First-principles data

Q: What does r2SCAN give for a Zn atom (bonded to 5 O; to 4 O without the defect; 3.97 Å from the defect) at an O vacancy holding one H (charge -1; as H on metal; the missing O was bonded to 1 In, 2 Ga and 1 Zn; nearest metals Zn at 1.6 Å, In at 2.0 Å, Ga at 2.3 Å, In at 3.2 Å and Ga at 3.4 Å) in amorphous InGaZnO4 with a low mass density of 5.24 g cm⁻³ (remark: not checked against measurements; a learned potential made the glass; it may ionize in a larger cell; metals trap two of the electrons, and in HSE06 such forms are almost never as stable as charge +1; without the cell's charged background, about 0.2 eV higher per unit of positive charge; with the core hole its sign may differ)?
A: The initial-state ΔBE(Zn 1s) vs. the Zn mean in the defect-free film is -0.35 eV and the Zn 1s binding energy shift in the initial-state approximation, relative to the same atom without the defect is -0.28 eV.

Task: estimate the r2SCAN result for a Zn atom (bonded to 4 O; 3.41 Å from the defect) at an O vacancy holding one H (charge +1; as H on metal; the missing O was bonded to 2 In and 2 Zn; nearest metals In at 2.1 Å, Zn at 2.2 Å, In at 2.5 Å, Zn at 2.7 Å and Zn at 2.7 Å) in amorphous In-Zn oxide (In:Zn = 1:3) (remark: not checked against measurements; a learned potential made the glass; without the cell's charged background, about 0.2 eV higher per unit of positive charge; with the core hole its sign may differ).
Answer: initial-state ΔBE(Zn 1s) vs. the Zn mean in the defect-free film 0.14 eV and Zn 1s binding energy shift in the initial-state approximation, relative to the same atom without the defect 0.05 eV